DFT results

- trigonal Pt2EuKP2 (P-3m1, #164): DFT (r2SCAN) (remark: the magnetic order is undecided) magnetization M 1.07 μ_B/atom
- monoclinic NiCuTe2O8 (P21/c, #14): hybrid DFT (HSE06) magnetization M 0.00 μ_B/atom
- LiCuSc2Se4 (R-3m): r2SCAN+rVV10 mean atomic volume 19.6 A^3/atom
- FeCr2S4 (Fd-3m): DFT (PBEsol) crystal density 4.20 g/cm³, DOS(E_F) 0.50 per eV per atom [measured: density 3.81 g/cm³ (daubreelite, spinel)]